Computed values

crystal & symmetry & method & mean nearest-neighbour (NN) distance of aluminum for a coordination number of 8 [Å] \\
\hline
ordered AlTa0.5Nb0.5O4 & P2, #3 & PBE & 2.200 \\